First-principles data

At the HSE06+SOC level, electrons in Ca3UO6 (space group R-3) (remark: The electrons are so heavy that they may hop rather than move in bands, which the calculation assumes) shows a Seebeck coefficient α for a doping density of 1e+18/cm³ at 600 K of -808 μV K⁻¹, a Seebeck coefficient α for a doping density of 1e+19/cm³ at 600 K of -609 μV K⁻¹, a Seebeck coefficient α for a doping density of 1e+20/cm³ at 600 K of -410 μV K⁻¹ and a Seebeck coefficient α for a doping density of 1e+21/cm³ at 600 K of -206 μV K⁻¹.
According to HSE06+SOC, n-type carriers in Ti₂TlC (space group P6₃/mmc) has a Seebeck coefficient α for a doping density of 1e+18/cm³ at 600 K of 17 μV K⁻¹, a Seebeck coefficient α for a doping density of 1e+19/cm³ at 600 K of 17 μV K⁻¹, a Seebeck coefficient α for a doping density of 1e+20/cm³ at 600 K of 17 μV K⁻¹ and a Seebeck coefficient α for a doping density of 1e+21/cm³ at 600 K of 16 μV K⁻¹.
According to HSE06+SOC, p-type conduction in CuAuAl₂O₄ (space group P-6m2) has a Seebeck coefficient α for a doping density of 1e+18/cm³ at 600 K of 698 μV K⁻¹, a Seebeck coefficient α for a doping density of 1e+19/cm³ at 600 K of 500 μV K⁻¹, a Seebeck coefficient α for a doping density of 1e+20/cm³ at 600 K of 304 μV K⁻¹ and a Seebeck coefficient α for a doping density of 1e+21/cm³ at 600 K of 125 μV K⁻¹.
According to HSE06+SOC, n-type carriers in Pb₂(C₂O₄)Cl₂ (space group C2/m) has a Seebeck coefficient α for a doping density of 1e+18/cm³ at 600 K of -732 μV K⁻¹, a Seebeck coefficient α for a doping density of 1e+19/cm³ at 600 K of -534 μV K⁻¹, a Seebeck coefficient α for a doping density of 1e+20/cm³ at 600 K of -337 μV K⁻¹ and a Seebeck coefficient α for a doping density of 1e+21/cm³ at 600 K of -146 μV K⁻¹.